Crystal	System	Method	Remark	Minimum energy thermochemically required for the reaction at 0 K [eV]
the gas-phase dissociative ionization e⁻ + HOCH2CH2OH → HOCH2CH2O + H⁺ + 2 e⁻	parent molecule: ethylene glycol	PBE0-D3(BJ)//ωB97X-D3(BJ)	-	17.86
the gas-phase dissociative electron attachment e⁻ + Sb(SH)3 → Sb(SH)2⁻ + SH	-	ωB97M-V//ωB97X-D3(BJ)	not checked against measurements	0.66
gas-phase ion-pair production with cation rearrangement (e⁻ + GeCl$_3$(NSi$_2$H$_6$) → GeCl$_3$⁻ + NSi$_2$H$_6$⁺ + e⁻)	-	B2GP-PLYP-D3(BJ)//ωB97X-D3(BJ)	not checked against measurements	5.87
Zn(NiPr$_2$) + Cl⁻ channel of DEA to gaseous ZnCl(NiPr$_2$)	-	PBE0-D3(BJ)//ωB97X-D3(BJ)	not checked against measurements	1.11
the gas-phase dissociative ionization e⁻ + CpH → C5H5 (SMILES [C]1=CCC=C1) + H⁺ + 2 e⁻	parent molecule: cyclopentadiene	B2GP-PLYP-D3(BJ)//ωB97X-D3(BJ)	this method's mean absolute error is over its lab check's limit	18.49
gas-phase ion-pair dissociation e⁻ + TiF$_3$(OH) → TiF$_2$(OH)⁺ + F⁻ + e⁻	-	B2GP-PLYP-D3(BJ)//ωB97X-D3(BJ)	not checked against measurements	10.95
gas-phase dissociative ionization e⁻ + Nb(O)Me → NbO + CH3⁺ + 2 e⁻	-	r²SCAN-D4//ωB97X-D3(BJ)	not checked against measurements	12.61
gas-phase ion-pair formation e⁻ + Si(OMe)3 → Si(OMe)2⁺ + OCH3⁻ + e⁻	-	r²SCAN-D4//ωB97X-D3(BJ)	not checked against measurements	9.77